Computed values

| Formula | Space group | System | Theory | Result |
|---|---|---|---|---|
| Mg2ZnHgSe4 | No. 8 | under uniaxial strain of +2% in the [100] direction, other dimensions fixed | HSE06 | mean distance to the nearest neighbour 2.553 Å; shortest distance from Se to its first shell of neighbours 2.498 Å; longest distance from Se to its first shell of neighbours 2.694 Å |
| La3Cu4Sn4 | No. 217 | with the lattice vectors of La3Cu4Ga4 | r2SCAN | mean distance to the nearest neighbour 2.609 Å; mean distance from the Sn site to its 4 nearest neighbours 2.542 Å |
| LaPtPdIn2 | No. 129 | shear strain of +1.5% between the [110] and [001] directions | PBEsol | mean distance to the nearest neighbour 2.787 Å; shortest distance from Pt to its first shell of neighbours 2.665 Å; longest distance from Pt to its first shell of neighbours 2.801 Å |
| Ti4S5Se2Te | No. 156 | with the lattice vectors of Mo4S5Se2Te | r²SCAN+D3(BJ) | mean distance to the nearest neighbour 2.461 Å; mean distance from the Ti site to its 6 nearest neighbours 2.484 Å |
| hcp nickel | No. 194 | shear strain of +1.5% between the [0001] and [1-100] directions | r2SCAN | mean distance to the nearest neighbour 2.446 Å; shortest distance from Ni to its first shell of neighbours 2.446 Å; longest distance from Ni to its first shell of neighbours 2.497 Å |
| Ba4Au2SbP | No. 10 | with the lattice vectors of Ba4Au2AsP | PBEsol | mean distance to the nearest neighbour 3.213 Å; mean distance from the Sb site to its 6 nearest neighbours 3.302 Å |
| gray arsenic | - | under uniaxial strain of +4.5% in the [11-20] direction, other dimensions fixed | r²SCAN+D3(BJ) | mean distance to the nearest neighbour 2.513 Å; shortest distance from As to its first shell of neighbours 2.513 Å; longest distance from As to its first shell of neighbours 2.558 Å |
| V2Pt3 | No. 63 | with the lattice vectors of V2Ni3 | r2SCAN | mean distance to the nearest neighbour 2.495 Å; mean distance from the Pt site to its 12 nearest neighbours 2.538 Å |
| Ga3AlN4 | No. 156 | under uniaxial strain of +1.6% in the [0001] direction, other dimensions fixed | r2SCAN | mean distance to the nearest neighbour 1.935 Å; shortest distance from Al to its first shell of neighbours 1.908 Å; longest distance from Al to its first shell of neighbours 1.921 Å |
| HfAg | No. 129 | shear strain of +1.5% between the [100] and [001] directions | r2SCAN | mean distance to the nearest neighbour 2.860 Å; shortest distance from Ag to its first shell of neighbours 2.836 Å; longest distance from Ag to its first shell of neighbours 3.465 Å |
| CoAgNi5 | No. 160 | with the lattice vectors of CoAgCu5 | PBEsol | mean distance to the nearest neighbour 2.491 Å; mean distance from the Ni site to its 12 nearest neighbours 2.564 Å |
| Ti2SnSe6 | No. 162 | with the lattice vectors of Hf2SnSe6 | r²SCAN+D3(BJ) | mean distance to the nearest neighbour 2.617 Å; mean distance from the Ti site to its 6 nearest neighbours 2.604 Å |
| Pb3Zn4S3Te4 | No. 160 | with the lattice vectors of Cd3Zn4S3Te4 | r2SCAN | mean distance to the nearest neighbour 2.542 Å; mean distance from the Pb site to its 4 nearest neighbours 2.864 Å |
| Co5RuAl6 | Cmmm | on the lattice of Rh5RuAl6 | r2SCAN | mean distance to the nearest neighbour 2.552 Å; mean distance from the Co site to its 8 nearest neighbours 2.575 Å |
| Y3Ru2Zn4 | No. 12 | +3% equibiaxial strain in (001), other strain components zero | r2SCAN | mean distance to the nearest neighbour 2.705 Å; shortest distance from Y to its first shell of neighbours 2.917 Å; longest distance from Y to its first shell of neighbours 3.875 Å |
| Ru6Ag6CuNi3 | No. 42 | shear strain of +2.25% between the [001] and [100] directions | r2SCAN | mean distance to the nearest neighbour 2.600 Å; shortest distance from Cu to its first shell of neighbours 2.643 Å; longest distance from Cu to its first shell of neighbours 2.965 Å |
| MgTi2O4 spinel | No. 227 | under uniaxial strain of +2.4% in the [111] direction, other dimensions fixed | r2SCAN | mean distance to the nearest neighbour 1.998 Å; shortest distance from Ti to its first shell of neighbours 2.060 Å; longest distance from Ti to its first shell of neighbours 2.064 Å |
| Ag8Ge | No. 139 | with the lattice vectors of Pd8Ge | r2SCAN | mean distance to the nearest neighbour 2.731 Å; mean distance from the Ag site to its 12 nearest neighbours 2.758 Å |
| V2Se3Te | No. 160 | with the lattice vectors of Mo2Se3Te | rVV10 | mean distance to the nearest neighbour 2.558 Å; mean distance from the V site to its 6 nearest neighbours 2.578 Å |
| Zr4Ir2Co | No. 166 | +2% equibiaxial strain in (0001), other strain components zero | PBEsol | mean distance to the nearest neighbour 2.769 Å; shortest distance from Ir to its first shell of neighbours 2.763 Å; longest distance from Ir to its first shell of neighbours 2.842 Å |
| Zr5Sb4 | No. 193 | -3% equibiaxial strain in (11-20), other strain components zero | r2SCAN | mean distance to the nearest neighbour 2.857 Å; shortest distance from Zr to its first shell of neighbours 2.817 Å; longest distance from Zr to its first shell of neighbours 3.079 Å |
| GeSiO4 | No. 113 | +1.6% equibiaxial strain in (100), other strain components zero | PBEsol | mean distance to the nearest neighbour 1.813 Å; shortest distance from O to its first shell of neighbours 1.796 Å; longest distance from O to its first shell of neighbours 1.912 Å |
| Cs2PbF2Br4 | No. 139 | with the lattice vectors of Cs2PbF2Cl4 | HSE06 | mean distance to the nearest neighbour 2.698 Å; mean distance from the Br site to its first shell of neighbours 2.647 Å |
| NaBa4Ta3O12 | No. 229 | shear strain of +1.5% between the [110] and [001] directions | HSE06 | mean distance to the nearest neighbour 2.165 Å; shortest distance from O to its first shell of neighbours 1.888 Å; longest distance from O to its first shell of neighbours 2.069 Å |
| Ge2Se3 | Pnma | on the lattice of Ge2S3 | r²SCAN+rVV10 | mean distance to the nearest neighbour 2.498 Å; mean distance from the Se site to its 3 nearest neighbours 2.520 Å |
| FeCoNi | No. 38 | with the lattice vectors of FePtNi | PBEsol | mean distance to the nearest neighbour 2.549 Å; mean distance from the Co site to its 12 nearest neighbours 2.595 Å |
| ScNbBi | No. 139 | with the lattice vectors of ScZrBi | r2SCAN | mean distance to the nearest neighbour 3.008 Å; mean distance from the Nb site to its 12 nearest neighbours 3.141 Å |
| IrPb2 | Fm-3m | on the lattice of IrSn2 | r2SCAN | mean distance to the nearest neighbour 2.756 Å; mean distance from the Pb site to its 4 nearest neighbours 2.756 Å |
| V3Co | Pm-3n | -3% uniaxial strain along [001], other dimensions held | r2SCAN | mean distance to the nearest neighbour 2.341 Å; shortest distance from V to its first shell of neighbours 2.238 Å; longest distance from V to its first shell of neighbours 2.813 Å |
| Zr3Ga4 | No. 71 | +1% equibiaxial strain in (001), other strain components zero | r2SCAN | mean distance to the nearest neighbour 2.600 Å; shortest distance from Zr to its first shell of neighbours 2.805 Å; longest distance from Zr to its first shell of neighbours 3.255 Å |
| BaRu2SbP | I4mm | on the lattice of BaRu2AsP | r2SCAN | mean distance to the nearest neighbour 2.558 Å; mean distance from the Sb site to its 4 nearest neighbours 2.557 Å |
| Y3Ni4Zn2 | No. 12 | with the lattice vectors of Sc3Ni4Zn2 | r2SCAN | mean distance to the nearest neighbour 2.466 Å; mean distance from the Y site to its first shell of neighbours 2.839 Å |